Compound & Space group & Method & Calculated band gap E$_g$ [eV] & experiment \\
\hline
PbGeO3 & Pm-3m & hybrid DFT (HSE06) & 0.86 & PbGeO3 (phase not stated): optical gap = 3.94 eV (powder, nanostructure, flower-like microstructures of nanorods 100-300 nm wide, optical absorption edge) \\